Q: What does DFT (r2SCAN) give for YInO3 (space group Pnma)?
A: The E_f is -2.82 eV/atom.

Q: What does DFT (r2SCAN) give for Sr2Cu(HSeO3)2(SeO3)2 (space group P-1)?
A: The E_f is -1.45 eV/atom.

Q: What does DFT (r2SCAN) give for Sr4Ru4O11 (space group P1)?
A: The E_f is -1.96 eV/atom.

Q: What does r2SCAN+U give for V2OF5 (space group P1)?
A: The E_f is -3.04 eV/atom.

Q: What does r2SCAN+rVV10 give for (H3O)CdCl3 (space group Pnma)?
A: The E_f is -1.11 eV/atom.

Q: What does DFT (r2SCAN) give for ZnTa2O6 (space group Pbcn)?
A: The E_f is -2.79 eV/atom.

Task: estimate the r2SCAN+U result for WMoO4 (space group Cmmm).
Answer: E_f -2.11 eV/atom

Task: estimate the r2SCAN+U result for Sc3MoO7 (space group C2221).
Answer: E_f -3.26 eV/atom